Simulation summary

r2SCAN with semicore states run on amorphous InGaZnO4 of low density (5.53 g/cm³), Zn atom (bonded to 4 O at 1.87 to 2.12 Å), defect-free, quenched sample 5 (remark: such values missed their lab check; a learned potential made the glass) finished: ⁶⁷Zn NQCC (C_Q) = -25.0 MHz
LAK on r2SCAN geometries run on amorphous In-Ga-Zn-O (In:Ga:Zn = 2:1:1), Zn atom (bonded to 4 O; to 5 O without the defect; 2.02 Å from the defect) at an O vacancy (charge 0; the missing O was bonded to 1 In, 1 Ga and 1 Zn; nearest metals Ga at 1.4 Å, In at 1.8 Å, Zn at 2.0 Å, In at 3.6 Å and In at 3.8 Å) (remark: such values missed their lab check; a learned potential made the glass; the sign means little, as η is near 1) finished: ⁶⁷Zn NQCC (C_Q) = -17.2 MHz
r²SCAN run on amorphous In-Ga-Zn-O (In:Ga:Zn = 1:2:1), Zn atom (bonded to 4 O at 1.91 to 2.10 Å), quenched, defect-free, sample ID 4 (remark: such values missed their lab check; a learned potential made the glass) finished: ⁶⁷Zn NQCC (C_Q) = -26.4 MHz, EFG asymmetry parameter η = 0.34
HSE06 on r2SCAN geometries run on amorphous In-Ga-Zn oxide (In:Ga:Zn = 5:1:3), Zn atom (bonded to 4 O; 3.20 Å from the defect) at an O vacancy holding one H (charge +1; as H on metal; the missing O was bonded to 2 In and 1 Zn; nearest metals In at 2.1 Å, In at 2.1 Å, Zn at 2.2 Å, In at 3.2 Å and Zn at 3.2 Å) (remark: such values missed their lab check; a learned potential made the glass) finished: ⁶⁷Zn NQCC (C_Q) = -17.2 MHz
r2SCAN with semicore states run on amorphous In-Ga-Zn-O (In:Ga:Zn = 1:3:6), Zn atom (bonded to 5 O at 1.98 to 2.35 Å), quenched, defect-free, sample ID 3 (remark: such values missed their lab check; a learned potential made the glass) finished: ⁶⁷Zn NQCC (C_Q) = 30.4 MHz
r2SCAN with semicore states run on amorphous In-Ga-Zn-O (In:Ga:Zn = 5:1:6), Zn atom (bonded to 4 O at 1.88 to 2.01 Å), quenched, defect-free, sample ID 4 (remark: such values missed their lab check; a learned potential made the glass) finished: ⁶⁷Zn NQCC (C_Q) = 17.2 MHz
r²SCAN run on amorphous In-Ga-Zn oxide (In:Ga:Zn = 4:2:3), Zn atom (bonded to 4 O at 1.87 to 2.35 Å), defect-free, quenched sample 6 (remark: such values missed their lab check; a learned potential made the glass; the sign means little, as η is near 1) finished: ⁶⁷Zn NQCC (C_Q) = -33.5 MHz, EFG asymmetry parameter η = 0.99
LAK on r2SCAN geometries run on amorphous In-Ga-Zn-O (In:Ga:Zn = 2:2:1), Zn atom (bonded to 5 O at 1.93 to 2.30 Å), quenched, defect-free, sample ID 8 (remark: such values missed their lab check; a learned potential made the glass) finished: ⁶⁷Zn NQCC (C_Q) = -27.2 MHz
r²SCAN run on amorphous In-Ga-Zn-O (In:Ga:Zn = 1:3:2), Zn atom (bonded to 4 O at 1.88 to 2.18 Å), quenched, defect-free, sample ID 5 (remark: such values missed their lab check; a learned potential made the glass; the sign means little, as η is near 1) finished: ⁶⁷Zn NQCC (C_Q) = 27.6 MHz, EFG asymmetry parameter η = 0.96
r²SCAN run on amorphous In-Ga-Zn oxide (In:Ga:Zn = 1:1:4), Zn atom (bonded to 4 O; 2.04 Å from the defect) at an O vacancy (charge +2; the missing O was bonded to 4 Zn; nearest metals Zn at 2.0 Å, Zn at 2.1 Å, Zn at 2.2 Å, Zn at 2.8 Å and Zn at 3.3 Å) (remark: such values missed their lab check; a learned potential made the glass) finished: ⁶⁷Zn NQCC (C_Q) = -13.9 MHz, EFG asymmetry parameter η = 0.81
HSE06 on r2SCAN geometries run on amorphous oxide of Ga and Zn in the atomic ratio 1:2, Zn atom (bonded to 4 O; 2.10 Å from the defect) at an O vacancy holding one H (charge -1; as H on metal; the missing O was bonded to 4 Zn; nearest metals Zn at 1.6 Å, Zn at 1.8 Å, Zn at 1.9 Å, Zn at 2.1 Å and Zn at 2.9 Å) (remark: such values missed their lab check; a learned potential made the glass; it may ionize in a larger cell; metals trap two of the electrons, and in HSE06 such forms are almost never as stable as charge +1) finished: ⁶⁷Zn NQCC (C_Q) = -20.5 MHz
r²SCAN run on amorphous oxide of In and Zn in the atomic ratio 1:1, Zn atom (bonded to 5 O; 3.79 Å from the defect) at an O vacancy holding two H (charge +2; as one H on metal and a hydroxyl; the missing O was bonded to 3 In and 1 Zn; nearest metals Zn at 1.9 Å, In at 2.2 Å, In at 2.2 Å, In at 2.7 Å and Zn at 3.3 Å) (remark: such values missed their lab check; a learned potential made the glass; the structure isn't a minimum in HSE06) finished: ⁶⁷Zn NQCC (C_Q) = -16.5 MHz, EFG asymmetry parameter η = 0.38
HSE06 on r2SCAN geometries run on amorphous In-Zn oxide (In:Zn = 1:3), Zn atom (bonded to 4 O; 3.77 Å from the defect) at an O vacancy (charge +2; the missing O was bonded to 1 In and 3 Zn; nearest metals Zn at 1.7 Å, In at 2.0 Å, Zn at 2.6 Å, Zn at 3.1 Å and Zn at 3.2 Å) (remark: such values missed their lab check; a learned potential made the glass) finished: ⁶⁷Zn NQCC (C_Q) = 20.4 MHz
r²SCAN run on amorphous In-Zn oxide (In:Zn = 2:1), Zn atom (bonded to 4 O; 3.68 Å from the defect) at an O vacancy holding one H (charge +1; as H on metal; the missing O was bonded to 3 In; nearest metals In at 1.8 Å, In at 2.1 Å, In at 3.5 Å, In at 3.6 Å and In at 3.6 Å) (remark: such values missed their lab check; a learned potential made the glass; includes a lasting rearrangement of the glass; the sign means little, as η is near 1) finished: ⁶⁷Zn NQCC (C_Q) = 20.9 MHz, EFG asymmetry parameter η = 0.99
r²SCAN run on amorphous oxide of In and Zn in the atomic ratio 1:2, Zn atom (bonded to 5 O at 1.99 to 2.20 Å), quenched, defect-free, sample ID 1 (remark: such values missed their lab check; a learned potential made the glass) finished: ⁶⁷Zn NQCC (C_Q) = 8.0 MHz, EFG asymmetry parameter η = 0.82
r²SCAN run on amorphous In-Zn oxide (In:Zn = 1:5), Zn atom (bonded to 4 O at 1.92 to 2.01 Å), defect-free, quenched sample 1 (remark: such values missed their lab check; a learned potential made the glass) finished: ⁶⁷Zn NQCC (C_Q) = 31.0 MHz, EFG asymmetry parameter η = 0.43